{"compound": "initially clean monoclinic HfO2(-111) with 0.8 O per nm² each replaced by 2 Cl", "system": "1.31 nm² cell", "method": "r2SCAN+rVV10", "remark": "from a provisional projection", "Cl-Hf ICOHP (avg.), added Cl attached to 2 Hf [eV]": -2.91, "ICOBI bond index of the Cl–Hf bonds, averaged over added Cl with Hf coordination number 2": 0.44}